Calculated properties

Compound & Symmetry & Case & Functional & Remark & Density of states within about 0.2 eV of the Fermi energy [states/eV per atom] \\
\hline
Sc6MoAs2 & P-62m & (10-10) surface, 6.3 Å film & WC & - & 0.888 \\
ZrTiSi4 & Pmma & (100) surface, 5.4 Å film & PBEsol & doubtful & 0.590 \\
Mg5Hf3 & P4/mmm & (110) surface, 6.6 Å film & r2SCAN & - & 0.901 \\
rhombohedral MgSnP & #166 & - & r2SCAN & - & 0.014 \\
monoclinic SnSb$_3$Te$_6$ & #8 & 2D sheet, layer count 1 & SOGGA & - & 0.388 \\
monoclinic Ca$_4$PdIn & #15 & (100) facet, 8.5 Å thick & vdW-DF2 & - & 0.801 \\
Ba5Sr4Mg & P4/mmm & (101) surface, 8.6 Å film & r²SCAN+SOC & - & 1.477 \\
orthorhombic La$_3$Cu & #44 & (100) facet, 7.2 Å thick & BEEF-vdW & - & 1.376 \\
tetragonal V$_3$Cr$_5$ & #123 & (110) facet, 8.1 Å thick & LDA & - & 0.957 \\
In3Se2 & Fdd2 & - & HSE06 & - & 0.148 \\
orthorhombic Mo$_2$Si$_3$Ge & #38 & (010) facet, 6.8 Å thick & r2SCAN & - & 0.613 \\
monoclinic HfTaSe$_2$Te$_2$ & #10 & 2D sheet, 3 ML & r²SCAN+rVV10+SOC & - & 0.446 \\